Calculated properties

According to r²SCAN+U, triclinic V₃Ba₂HP₆O₂₂ in P-1, #2 has a formation energy per atom of -2.69 eV atom⁻¹.
At the r²SCAN+rVV10 shifted to the HSE06 gap level, orthorhombic AlLaBa₂S₅ in Cmc2₁, #36 shows a n∞ of 2.22, an electronic contribution to the dielectric constant of 4.95, a RI at 589 nm of 2.32, a Δn (long-wavelength limit) of 0.044, a birefringence (λ = 589 nm) of 0.050 and an Abbe value of 17.
According to r²SCAN+U, monoclinic UCaNa₂O₄ in P2/m, #10 has a magnitude of the U spin magnetic moment with spin-orbit coupling of 1.54 Bohr magnetons and a total spin magnetic moment with spin-orbit coupling of 1.92 μB per formula unit.
At the hybrid DFT (HSE06) level, monoclinic Ge₃As₂P in C2/m, #12 shows a calculated minimum vertical gap between the valence and conduction bands of 1.11 eV and a calculated energy gap including spin-orbit interaction of 0.98 eV.